* ScY3O6 in Cmc2_1, orthorhombic: DFT (PBE) calculated bandgap 3.83 eV